{"compound": "Cs2MnF2Cl4", "space_group": "I4/mmm", "system": "(100) surface, 13.8 Å film", "method": "HSE", "valence band maximum below the vacuum level [eV]": 7.56}